Calculated properties

Formula & Symmetry & Case & Functional & Result \\
\hline
Ni5PbAs & P4/mmm & - & r2SCAN & volume per atom 13.2 Å^3/atom \\
Na2HgSe2 & I4/mmm & (100) surface, 10.6 Å film & LDA & valence band maximum below the vacuum level 3.78 eV \\